* reaction Ni(CH2CHCH2)(Cp)* → Ni(CH2CHCH2)* + (Cp)* on Al/Ni-terminated NiAl(110) precovered with 2.1 CH3CH(CH2)CH3 per nm², slab cell with a surface area of 0.94 nm²: rev-vdW-DF2 (remark: DFT didn't follow the whole path) Ni-C distance in the transition state (breaking bond) 2.01 Å, magnitude of the transition state's imaginary frequency (rigid slab) 86 cm-1, net Bader charge on the adsorbate in the transition state -0.17 e, zero-point correction to the forward barrier -0.05 eV